Calculated properties

| formula | symmetry | functional | result |
|---|---|---|---|
| Mg2Hg3SSe4 | R3m | r2SCAN meta-GGA | volume 28 Å3/atom |
| Ag6CdAl | #123 | PET-OMat-S (machine-learned potential) | G_VRH 21.59 GPa; polycrystalline Young's modulus (Hill) 59.74 GPa; C11 95.76 GPa; C12 81.30 GPa; C13 78.32 GPa; C33 100.3 GPa |